We ran LDA on perovskite-phase SrHfO3 with 2 nitrogen substituted for oxygen and 1 oxygen vacancy for every 8 formula units (lowest-energy config. found, stress = 0, SG P1, pseudocubic a ≤ b ≤ c, single domain, 0 K, const. strain) (remark: the same calculation in r2SCAN+rVV10 missed its lab check) and found that its lowest principal value of the static dielectric constant κ is 24.0, its intermediate principal value of the static permittivity tensor is 26.8 and its largest principal static dielectric constant is 33.9.
When rutile TiO2 with 1 Sc for Ti and 1 interstitial H in 8 formula units (lowest arrangement found, stress-free, space group P1, the ideal rutile cell's axes a ≤ b, single domain at 0 K and fixed strain) is calculated with LDA (remark: the same calculation in r2SCAN+rVV10 missed its lab check; undoped rutile TiO2 comes out much too soft), the lowest principal value of the static dielectric constant κ is 61.1, the intermediate principal value of the static permittivity tensor is 88.9 and the largest principal static dielectric constant is 111.
We ran LDA on perovskite-structured CaHfO3 ((110) thin film, 0% in-plane biaxial strain, P-1, pseudocubic setting with a ≤ b, single domain, clamped cell, 0 K) (remark: not checked against measurements) and found that its lowest principal value of the static dielectric constant κ is 23.3, its intermediate principal value of the static permittivity tensor is 25.1 and its largest principal static dielectric constant is 43.6.
When Ruddlesden-Popper Sr3Ti2O7 with 1 Ba for Sr in 2 formula units (stress-free, space group Cmmm, the ideal Ruddlesden-Popper cell's axes a ≤ b, single domain at 0 K and fixed strain) is calculated with r2SCAN+rVV10 with PBEsol's Born charges and ε∞ (remark: this method missed its lab check), the lowest principal value of the static dielectric constant κ is 28.9, the intermediate principal value of the static permittivity tensor is 186 and the largest principal static dielectric constant is 190.
We ran r2SCAN+rVV10 with PBEsol's Born charges and ε∞ on perovskite LaScO3 ((001) film at +1% biaxial strain, space group P21/m, pseudocubic axes a ≤ b, single domain at 0 K and fixed strain) (remark: not checked against measurements) and found that its lowest principal value of the static dielectric constant κ is 28.5, its intermediate principal value of the static permittivity tensor is 32.7 and its largest principal static dielectric constant is 32.8.
When perovskite SrTiO3 ((001) film at +2% biaxial strain, space group Ima2, pseudocubic axes a ≤ b, single domain at 0 K and fixed strain) is calculated with LDA (remark: the same calculation in r2SCAN+rVV10 missed its lab check; the cell is polar, so this may be a frozen ferroelectric's response; omits the quantum motion that keeps real SrTiO3 non-polar), the lowest principal value of the static dielectric constant κ is 52.3, the intermediate principal value of the static permittivity tensor is 90.0 and the largest principal static dielectric constant is 114.
We ran PBEsol on oxygen-deficient Mg-doped rutile TiO2 (2 Ti-site Mg and 2 O vacancies in 8 f.u.) (lowest-energy arrangement identified, unstressed, P1, a ≤ b in the ideal rutile setting, single-domain constant-strain response at 0 K) (remark: the same calculation in r2SCAN+rVV10 missed its lab check; the rutile cell is probably only metastable; undoped rutile TiO2 comes out much too soft) and found that its lowest principal value of the static dielectric constant κ is 17.6, its intermediate principal value of the static permittivity tensor is 22.9 and its largest principal static dielectric constant is 31.4.
We ran LDA on perovskite SrZrO3 ((110) film at +2% biaxial strain, space group Pnma, pseudocubic axes a ≤ b, single domain at 0 K and fixed strain) (remark: not checked against measurements) and found that its lowest principal value of the static dielectric constant κ is 33.0, its intermediate principal value of the static permittivity tensor is 34.2 and its largest principal static dielectric constant is 50.9.